Simulation summary

| Crystal | Symmetry | System | Method | Calculated band gap E_g [eV] |
|---|---|---|---|---|
| rock-salt hafnium(IV) carbide | Fm-3m, cubic | - | WC | 0.00 |
| ordered Sc0.5Al0.5N | Pna2_1, orthorhombic | (100)-plane biaxial strain: -0.75% | DFT-LDA | 2.32 |